Calculations on K4MgCr3O12 [P-3, #147] with r²SCAN yield a formation energy of -2.18 eV per atom.